First-principles data

[HISS] tau-MnAl [P4/mmm], uniaxial strain ∥ [100]: -0.5% (remark: doubtful): strain energy = 0.258 meV atom⁻¹, uniaxial stress (+ tensile, − compressive) = -0.820 GPa
[r2SCAN] PbGeO4 [P-421m] (remark: doubtful: the gap is so narrow that the bands may be crossed or inverted): calculated energy gap = 0.02 eV